First-principles data

alpha-ZrNCl (Pmmn) / r²SCAN+rVV10 (remark: or more) / electron effective mass in the heaviest direction 50 m_e
TlPb$_{2}$SbTe$_{4}$ (Cmmm) / r²SCAN+rVV10 / V/N 33.7 Å3/atom